Calculated properties

Formula	Symmetry	Case	Functional	Remark	Result
transition state in the aqueous cleavage of the Ge-Si bond of GeH(SiH3)(OH)-SiH3 (a cluster model of SiGe) by HF with H3O⁺	-	3 further explicit waters, etchant at 1 mol/L, its parts already together, direct path with no adduct; at this point: Ge-F forms, Ge-Si breaks and 3 H transfers	ωB97M-V/SMD//B3LYP-D4	-	Ge-Si WBO (bond to leaving group) 0.15; IAO net charge q(Ge) of the central atom 1.00 e; leaving-silicon IAO charge -0.12 e; Wiberg bond index of the forming Ge–F bond 0.57
Ni_i in amorphous Zn2SiO4	-	in charge state +1, E_F = (E_VBM + E_CBM)/2, averaged over the most favourable site per cell	PBEsol on r²SCAN geometries	not checked against measurements; a learned potential made the glass	solution energy with respect to elemental bulk Ni 0.98 eV; solution energy relative to a free nickel atom -4.48 eV
MgO	-	hydrogen at an interstitial site, total spin moment of 0 μB in the +1 charge state and 1 μB in the 0 charge state	HSE06	one charge is never the lowest (negative U); from an extrapolated curve; such values missed their lab check	Franck–Condon relaxation energy in charge state 0 after a vertical transition from charge state +1 2.54 eV
α-Al2O3	R-3c	nickel atom occupying an aluminum lattice site, total spin moment of 1 μB in the 0 charge state and 2 μB in the -1 charge state	HISS	such barriers missed their lab check, and real ones can be far lower	Marcus barrier height for hole trapping at the defect with charge -1 0.17 eV